First-principles data

Formula & Theory & Remark & Result & experiment \\
\hline
AlF$_3$ (0001)/CsS (011) heterojunction & r2SCAN+rVV10 with HSE06 band edges & - & valence offset (film less substrate) -9.86 eV; conduction offset (film less substrate) -1.82 eV & - \\
CdO (100)/trigonal SiO$_2$ (01-11) heterojunction & r2SCAN+rVV10 with HSE06 band edges & - & valence offset (film less substrate) 1.92 eV; conduction offset (film less substrate) -5.07 eV & - \\
α-Ga$_2$O$_3$ (0001) contacted by W & r2SCAN with HSE06 band edges & this method failed its lab check & electron barrier 0.40 eV; hole barrier 4.22 eV & W on Ga2O3 (β): Schottky barrier for electrons 1.05 eV (unintentionally doped, e-beam evaporated contact, ideality factor 2.68, I-V) \\
Si (001) contacted by Sc$_3$Si$_5$, with interfacial Se & r2SCAN with HSE06 band edges & this method failed its lab check & electron barrier 0.05 eV; hole barrier 1.07 eV & - \\
InAlAs$_2$ (001) contacted by Sc$_5$Si$_3$ & r2SCAN with HSE06 band edges & this method failed its lab check & electron barrier 0.22 eV; hole barrier 1.14 eV & - \\
Si (111) contacted by Ta$_2$Si & r2SCAN & - & interface energy 1.48 J/m² & - \\
NiAl (110) on a RuB$_2$ (110) substrate & r2SCAN+rVV10 & - & work of separation 3.49 J/m²; work of adhesion (at most twice the metal's surface energy) 3.49 J/m²; contact angle 42 degrees; spacing 1.57 Å & - \\
ZnSSe (Se content 81.25%)/HgMgS (Hg content 6.25%) heterostructure on GaAs(001) & HSE06 + SOC & - & electron barrier from the first layer into the second 0.121 eV; hole barrier from the first layer into the second 1.289 eV; computed first layer's gap 2.399 eV; computed second layer's gap 3.809 eV & - \\
crystalline NbTiC$_2$ on an a-Al$_2$O$_3$ substrate, interfacial oxygen 4.5 nm⁻² & r2SCAN & a learned potential made the glass; this method failed its lab check & effective work function 4.090 eV & - \\
3C-SiC (001) contacted by V$_2$B$_3$ & r2SCAN with HSE06 band edges & this method failed its lab check & electron barrier -0.32 eV; hole barrier 2.55 eV & - \\
a-Hf$_{0.9}$La$_{0.1}$O$_{1.95}$ on a GaN substrate & dielectric-dependent PBE0 & a learned potential made the glass & computed insulator gap 6.077 eV & - \\
OsB2 on BAs(001) & r2SCAN with HSE06 band edges & this method failed its lab check & electron barrier 1.27 eV; hole barrier 0.49 eV & - \\
a-Zr$_{0.7}$Lu$_{0.3}$O$_{1.85}$ on a GaN substrate & r2SCAN & a learned potential made the glass & insulator density 6.382 g/cm³; insulator's optical permittivity 4.242 & - \\
GaAsSb (Sb content 37.5%)/HgMgS (Hg content 31.25%) heterostructure on GaAs$_{0.625}$Sb$_{0.375}$(110) & HSE06 + SOC & - & hole barrier from the first layer into the second 1.928 eV; computed first layer's gap 0.757 eV; computed second layer's gap 2.460 eV & - \\
InAs/GaAsSb (Sb content 50%) heterostructure on InAs(001) & HSE06 + SOC & - & electron barrier from the first layer into the second 0.447 eV; hole barrier from the first layer into the second -0.448 eV; computed first layer's gap 0.300 eV; computed second layer's gap 0.299 eV & - \\
GaSb/In$_{0.6875}$Ga$_{0.3125}$As$_{0.6875}$Sb$_{0.3125}$ heterostructure on GaSb(110) & HSE06 + SOC & - & electron barrier from the first layer into the second -0.766 eV; hole barrier from the first layer into the second 0.313 eV; computed first layer's gap 0.593 eV; computed second layer's gap 0.141 eV & - \\